With DFT (PBEsol), we obtain for random substitution of copper by niobium in Cu (Fm-3m) (12.0 defects per 100 lattice sites) a typical spacing from one niobium atom to the closest other niobium atom of 2.66 angstrom, a typical dNN(Nb→Cu) of 2.59 angstrom and a typical spacing from one copper atom to the closest other copper atom of 2.48 angstrom.